Crystal	Symmetry	Case	Theory	Result
ZrGe4SiN8	R3m	-	PBEsol	D_calc 5.993 g/cc; mean NN distance 1.932 Å; cell length a 5.908 Å; cell length c 14.35 Å; average Zr-site bond length (4 nearest neighbors) 2.016 Å
MgO2	Pa-3	+1% biaxial strain in the (110) plane, other dimensions held	LDA	strain energy E_s 1.653 meV atom⁻¹; average in-plane stress (tensile positive) 3.508 GPa